DFT results

When La4S4TeSe (C2/m) is calculated with HISS, the polycrystalline shear wave velocity is 1.976 km s⁻¹ and the elastic-constant Debye temperature T_D is 202.9 K. When Sc5GaN6 (Cm, No. 8) is calculated with PBEsol, the polycrystalline shear wave velocity is 3.447 km s⁻¹ and the elastic-constant Debye temperature T_D is 483.1 K. When BaCd2C3N6 (C2/m, No. 12) is calculated with PET-MAD-S 1.6 (machine-learned potential), the polycrystalline shear wave velocity is 1.963 km s⁻¹ and the elastic-constant Debye temperature T_D is 267.2 K. When K2NaSbS2Se2 (Fmm2) is calculated with PBEsol, the polycrystalline shear wave velocity is 1.407 km s⁻¹ and the elastic-constant Debye temperature T_D is 155.4 K. We ran PBEsol on MgBe2HgTe4 (P-42m, No. 111) and found that its polycrystalline shear wave velocity is 1.939 km s⁻¹ and its elastic-constant Debye temperature T_D is 213.9 K. When ZnCdGa4O8 (C2/m, No. 12) is calculated with MACE-MPA-0 (machine-learned potential), the polycrystalline shear wave velocity is 3.300 km s⁻¹ and the elastic-constant Debye temperature T_D is 490.5 K. When Co4Sb3AsS4 (P1, No. 1) is calculated with PBEsol, the polycrystalline shear wave velocity is 3.663 km s⁻¹ and the elastic-constant Debye temperature T_D is 484.1 K. When CdRuF6 (R-3, No. 148) is calculated with PBEsol, the polycrystalline shear wave velocity is 1.677 km s⁻¹ and the elastic-constant Debye temperature T_D is 228.7 K. We ran PBEsol on LaAgAs (P-6m2, No. 187) and found that its polycrystalline shear wave velocity is 2.439 km s⁻¹ and its elastic-constant Debye temperature T_D is 283.6 K. When Cs2PtS2 (Immm, No. 71) is calculated with HSE06, the polycrystalline shear wave velocity is 1.668 km s⁻¹ and the elastic-constant Debye temperature T_D is 179.7 K. We ran PBEsol on Sr4As2ClBr (P2/m, No. 10) and found that its polycrystalline shear wave velocity is 2.130 km s⁻¹ and its elastic-constant Debye temperature T_D is 223.9 K. When Mg2Cd2Sn2Se5S (Cm, No. 8) is calculated with PET-OMat-S (machine-learned potential), the polycrystalline shear wave velocity is 2.110 km s⁻¹ and the elastic-constant Debye temperature T_D is 244.2 K. When K6B2As3P (P1, No. 1) is calculated with MACE-MPA-0 (machine-learned potential), the polycrystalline shear wave velocity is 1.850 km s⁻¹ and the elastic-constant Debye temperature T_D is 197.1 K. We ran r²SCAN on AlInN2 (Pmc21, No. 26) and found that its polycrystalline shear wave velocity is 3.949 km s⁻¹ and its elastic-constant Debye temperature T_D is 560.8 K. We ran PBEsol on Ag2ZnGeS4 (Pc, No. 7) and found that its polycrystalline shear wave velocity is 2.115 km s⁻¹ and its elastic-constant Debye temperature T_D is 257.4 K. When In2S2Te (Cc, No. 9) is calculated with PBEsol, the polycrystalline shear wave velocity is 1.535 km s⁻¹ and the elastic-constant Debye temperature T_D is 164.3 K.